DFT results

Q: What does r2SCAN give for U2Co3Si [P63/mmc]?
A: The mean Bader charge (U) is 0.91 e, the mean Bader charge (Co) is -0.54 e and the mean Bader charge (Si) is -0.18 e.

Q: What does r2SCAN give for Ca3Pt2Sb3 [Cmcm]?
A: The mean Bader charge (Ca) is 1.40 e, the mean Bader charge (Pt) is -1.35 e and the mean Bader charge (Sb) is -0.51 e.

Task: estimate the r2SCAN result for MoPd3 [I4/mmm].
Answer: mean Bader charge (Mo) 1.03 e and mean Bader charge (Pd) -0.34 e

Task: estimate the r2SCAN+rVV10 result for Hg3BrF [Imm2].
Answer: mean Bader charge (Hg) 0.41 e, mean Bader charge (Br) -0.49 e and mean Bader charge (F) -0.73 e

Task: estimate the r2SCAN result for Ca2ZnAl2 [Immm].
Answer: mean Bader charge (Ca) 1.30 e, mean Bader charge (Zn) -1.52 e and mean Bader charge (Al) -0.54 e

Task: estimate the r2SCAN result for Ti4Nb2Mn [C2/m].
Answer: mean Bader charge (Ti) 0.67 e, mean Bader charge (Nb) -0.72 e and mean Bader charge (Mn) -1.25 e

Q: What does r2SCAN give for Sr6PtAu2 [P21/c]?
A: The mean Bader charge (Sr) is 1.08 e, the mean Bader charge (Pt) is -2.22 e and the mean Bader charge (Au) is -2.12 e.

Task: estimate the r2SCAN result for RhRuNbO6 [P-31c].
Answer: mean Bader charge (Rh) 1.36 e, mean Bader charge (Ru) 1.98 e, mean Bader charge (Nb) 2.78 e and mean Bader charge (O) -1.02 e